Crystal & Symmetry & System & Functional & Result \\
\hline
B2 MgAu & Pm-3m & - & PBEsol & density of electronic states g(E) within roughly 0.4 eV on either side of the Fermi level 0.276 states/eV per atom \\
Ta5VC6 & P-3m1 & substitutional W on the Ta site (site 3 of 3), doped with 20% tungsten & WC & density of electronic states g(E) within roughly 0.4 eV on either side of the Fermi level 0.402 states/eV per atom \\
HfTa2NbC4 & P2/m & neutral C vacancy defect (next to 1 Hf, 2 Nb and 3 Ta), cell size N_atoms = 32 & r2SCAN & density of electronic states g(E) within roughly 0.4 eV on either side of the Fermi level 0.269 states/eV per atom \\
Sr3CrN3 & P63/m & substitutional Cu on the Cr site, 1 out of 4 & PBEsol & density of electronic states g(E) within roughly 0.4 eV on either side of the Fermi level 0.237 states/eV per atom; spin polarisation of the electronic states near the Fermi level 3.47 %; total spin magnetic moment of the cell 1.051 μB; maximum local spin moment 0.060 μB \\